{"compound": "triclinic AgCrF6", "space_group": "P-1", "method": "r2SCAN+U and HSE06", "largest ω_LO among the polar modes [cm^-1]": 746}
{"compound": "Mg6CoO8", "space_group": "Fm-3m", "method": "r2SCAN+U and HSE06", "largest ω_LO among the polar modes [cm^-1]": 700}
{"compound": "SmAlO3", "space_group": "Pnma", "method": "r2SCAN meta-GGA", "largest ω_LO among the polar modes [cm^-1]": 754}
{"compound": "orthorhombic Mg2TaN3", "space_group": "Cmc21", "method": "r2SCAN meta-GGA", "largest ω_LO among the polar modes [cm^-1]": 873}
{"compound": "monoclinic Ba2GdCl7", "space_group": "P21/c", "method": "r2SCAN+rVV10 and HSE06", "largest ω_LO among the polar modes [cm^-1]": 265}
{"compound": "cubic MgSc2S4", "space_group": "Fd-3m", "method": "r2SCAN meta-GGA", "largest ω_LO among the polar modes [cm^-1]": 415}
{"compound": "orthorhombic SrLuCuSe3", "space_group": "Cmcm", "method": "r2SCAN meta-GGA", "largest ω_LO among the polar modes [cm^-1]": 206}
{"compound": "orthorhombic Sr2SnS4", "space_group": "Ama2", "method": "r2SCAN and r2SCAN+rVV10", "largest ω_LO among the polar modes [cm^-1]": 381}